First-principles data

PBE+D3(BJ) predicts that BrClMgNa4Te2 in I4mm has a ΔEf of -1.23 eV/atom.
optB86b-vdW gives ordered InSe0.75S0.25 in Pm (remark: doubtful: it includes the strain energy of another functional's geometry) a ΔEf of -0.51 eV/atom.
PET-OMat-S (machine-learned potential) predicts that MoRu in P-6m2 has a ΔEf of 0.07 eV/atom.
PBE+D3(BJ) gives ordered InTe0.25Se0.375S0.375 in P3m1 a ΔEf of -0.44 eV/atom.
PBE+rVV10L predicts that TiPdSi2 in Pmn21 (remark: doubtful: it includes the strain energy of another functional's geometry) has a ΔEf of -0.54 eV/atom.
PET-OMat-S (machine-learned potential) predicts that ordered InP0.5As0.5 in P213 has a ΔEf of -0.11 eV/atom.
DFT (LDA) gives an ultrathin sheet of MoSe4Ta in Cm (1 layer) a ΔEf of -0.66 eV/atom.
DFT (LDA) gives C2SiZr in P3m1 (remark: doubtful: it includes the strain energy of another functional's geometry) a ΔEf of -0.01 eV/atom.
optB88-vdW predicts that 3C-silicon carbide has a ΔEf of -0.28 eV/atom. Experimentally, it has a formation enthalpy of -65.3 kJ/mol (cubic, beta, 298.15 K).
DFT (r2SCAN) predicts that Co2Cu in P-3m1 (remark: doubtful: it includes the strain energy of another functional's geometry) has a ΔEf of 0.07 eV/atom.
r2SCAN+rVV10 predicts that WC-type niobium nitride (remark: doubtful: it includes the strain energy of another functional's geometry) has a ΔEf of -1.46 eV/atom. In experiments on NbN (phase not stated), the formation enthalpy is -59 kcal/mol (298 K).
DFT (r2SCAN) predicts that BiSbV3 in R-3m has a ΔEf of -0.02 eV/atom.
DFT-PBE predicts that a sheet of Zr2TiSnS5Se3 (remark: doubtful: it includes the strain energy of another functional's geometry) has a ΔEf of -1.09 eV/atom.
MS2 gives Sb2AsClBr2 in Pmn21 (remark: doubtful: it includes the strain energy of another functional's geometry) a ΔEf of -0.33 eV/atom.
SevenNet-l3i5 (machine-learned potential) gives L21 Cu2InLa a ΔEf of -0.29 eV/atom.
DFT (LDA) predicts that an ultrathin sheet of Mo3S4Se2 in Cm (1 layer) (remark: doubtful: it includes the strain energy of another functional's geometry) has a ΔEf of -0.92 eV/atom.
DFT (r2SCAN) predicts that ordered In0.2Al0.8P0.5As0.5 in Cm has a ΔEf of -0.61 eV/atom.
PET-OMAD-S+D3(BJ) (machine-learned potential) predicts that CdZn4S5 in R3m has a ΔEf of -0.81 eV/atom.
DFT-PBE gives ordered In0.5Ga1.5O3 in R3 a ΔEf of -1.71 eV/atom.
DFT-PBE gives C2MoSi in P63mc a ΔEf of 0.27 eV/atom.
DFT (r2SCAN) gives lithium carbonate in C2/m (remark: doubtful: it includes the strain energy of another functional's geometry) a ΔEf of -1.95 eV/atom. Experimentally, Li2CO3 (C2/c) has a formation enthalpy of -2.1003 eV/atom (298 K).
PBE+D3(BJ) gives ReS6Se2W3 in P3m1 a ΔEf of -0.71 eV/atom.
DFT-PBE gives ordered Ta1.5Nb1.5Ga2 in Amm2 a ΔEf of -0.30 eV/atom.
SevenNet-0 (machine-learned potential) predicts that Hf2N3Nb in Immm has a ΔEf of -1.54 eV/atom.
RPBE gives rock-salt zirconium nitride a ΔEf of -1.78 eV/atom. When it is measured, the formation enthalpy is -364.9 kJ/mol (NaCl type, 298 K).
DFT-PBEsol predicts that GeSiW in Pmmn has a ΔEf of -0.23 eV/atom.
DFT-PBE predicts that As6BiMg12P in R-3m (remark: doubtful: it includes the strain energy of another functional's geometry) has a ΔEf of -0.37 eV/atom.
PBE+D3 predicts that ordered Si0.5Ge1.5As2O in P1 has a ΔEf of -0.44 eV/atom.
RPBE gives LuO3S3Y3 in Pm (remark: doubtful: it includes the strain energy of another functional's geometry) a ΔEf of -2.72 eV/atom.
DFT (LDA) predicts that HfCl4 in P2/c (remark: doubtful: it includes the strain energy of another functional's geometry) has a ΔEf of -2.04 eV/atom. Experimentally, HfCl4 (P2/c) has a formation enthalpy of -236.66 kcal/mol (298 K, chlorination calorimetry).
optB86b-vdW predicts that ordered W0.75Mo0.25Te0.25Se1.75 in Pm (remark: doubtful: it includes the strain energy of another functional's geometry) has a ΔEf of -0.44 eV/atom.
DFT-PBEsol gives Ge2HfO16Si3Sn2 in Pmm2 a ΔEf of -2.23 eV/atom.